Computed values

crystal  space group  system  functional  remark  result
HfPtCu<sub>4</sub>  F-43m  -  r2SCAN  -  atomic volume 13.2 Å^3/atom
Ag<sub>4</sub>Pt<sub>2</sub>GaSi  P-6m2  -  HSE06  -  calculated bandgap energy 0.00 eV
ScAg<sub>3</sub>As<sub>2</sub>O<sub>8</sub>  C2/m  at 4 GPa  r2SCAN  -  atomic volume 12.9 Å^3/atom
ZnCAs2  R-3m  -  LAK  -  formation energy 0.75 eV atom⁻¹
Xe  P63/mmc  at 3 GPa  LDA  -  atomic volume 40.0 Å^3/atom
Li<sub>4</sub>RaSb<sub>2</sub>  R-3m  -  PET-MAD-S 1.6 (machine-learned potential)  without LO-TO splitting  highest optical phonon frequency at Γ 359 1/cm
KLaCs<sub>2</sub>I<sub>6</sub>  R3  lattice parameters set to KLaTl<sub>2</sub>I<sub>6</sub> values  r2SCAN  without LO-TO splitting  highest optical phonon frequency at Γ 158 1/cm
AgMn<sub>2</sub>TlTe<sub>4</sub>  I-42m  -  HISS  -  aggregate compressional wave velocity V<sub>P</sub> 3.189 km s⁻¹; shear sound speed (polycrystalline) 1.547 km s⁻¹; Debye temperature from elastic wave velocities 160.4 K